(103) BaLiTeF surface (P4/nmm) | r2SCAN meta-GGA | surface energy: 0.54 J/m2
(111) cubic distrontium silicide surface | the study of adsorption in HSE06+D4 (starting from r2SCAN's structures) | energy of adsorption of sulfur from D4-corrected HSE06: -2.37 eV
CdZn4Te5 (R3m) | the study of doping limits (r2SCAN+rVV10, against HSE06's band edges) | lowest Fermi level attainable by p-type doping, referenced to the VBM: -0.51 eV | E_CBM − E_pin for n-type doping: 0.39 eV
Tl2Zn3Se4 (P-4m2) | r2SCAN+rVV10 | theoretical density: 6.85 g/cm³ | cohesive energy per atom: 2.94 eV/atom
sodium germanate (C2/m) | HISS | calculated electronic band gap at the HISS level: 6.13 eV | calculated HISS minimum direct gap minus fundamental gap: 0.17 eV
YAgCdF6 (yttrium silver cadmium fluoride) (P-6) | r2SCAN meta-GGA | magnetization M: 0.00 μ_B/atom
Cd3MgTeS3 (P3m1) | r2SCAN+rVV10 | modulus of rigidity: 15 GPa | Young's modulus (Y): 42 GPa
Ag6Si2O7 (C2/m) | HSE06 hybrid DFT | calculated minimum direct band gap: 1.46 eV | calculated energy gap including spin-orbit interaction: 1.45 eV